Computed values

Compound, Theory, Remark, "ETS − EIS, with the reactants adsorbed separately as the initial state [eV]"
c-C5H5(a) + O(a) → c-[CCHCHCHCH](a) + OH(a) on Ru(0001), optB88-vdW//rev-vdW-DF2, the same calculation in rev-vdW-DF2 missed its lab check, 1.83